## MoC (molybdenum monocarbide) [P-6m2], bismuth at the molybdenum position
optB86b-vdW on r²SCAN geometries results
remark: not checked against measurements
Bi impurity formation energy, referenced to bulk Bi and bulk Mo: 7.57 eV